Computed values

Task: estimate the transition-state theory on r2SCAN+rVV10 result for HfCl4 adsorbed on α-cristobalite SiO<sub>2</sub>(101) with 4.9 Q³ silanols per nm² (surface cell area 1.63 nm², p = 10 Pa) (remark: not checked against measurements).
Answer: log10 of the fractional coverage of physisorbed or chemisorbed intact molecules in equilibrium with the gas at 250 °C, not counting reactions -3.2

Task: estimate the transition-state theory on r2SCAN+rVV10 result for H2O adsorbed on a full inhibitor layer of trimethoxy(propyl)silane (bound by Si(nPr)(OMe)3 → SiC6H15O3* + ½ H2; 1.9 per nm²) on clean ruthenium (0001) surface (surface cell area 1.57 nm², p = 10 Pa) (remark: this method missed its lab check on layers' densities and losses).
Answer: log10 of the fractional coverage of physisorbed or chemisorbed intact molecules in equilibrium with the gas at 250 °C, not counting reactions -8.6

Task: estimate the transition-state theory on ωB97M-V//r2SCAN+rVV10 result for H2O adsorbed on a full inhibitor layer of acetylacetone (enol) (bound by Hacac + OH* → C5H7O2* + H2O; 3.3 per nm²) on amorphous HfO<sub>2</sub> with 6.7 OH/nm² (surface cell area 1.19 nm², p = 10 Pa) (remark: r2SCAN+rVV10 missed its lab check on layers' densities and losses; one patch of a glass that a learned potential made).
Answer: log10 of the fractional coverage of physisorbed or chemisorbed intact molecules in equilibrium with the gas at 250 °C, not counting reactions -3.6

Q: What does transition-state theory on rev-vdW-DF2//r2SCAN+rVV10 give for bis(cyclopentadienyl)ruthenium adsorbed on a full inhibitor layer of butanal (bound by butanal → C4H8O*; 0.9 per nm²) on amorphous Si3N4 with 4.3 NH2 and 4.3 NH per nm² (1.16 nm² cell, gas at 10 Pa) (remark: not checked against measurements; one patch of a glass that a learned potential made; the slab has a lower form; with estimated vibrations)?
A: The log10 of the fractional coverage of physisorbed or chemisorbed intact molecules in equilibrium with the gas at 250 °C, not counting reactions is -5.6.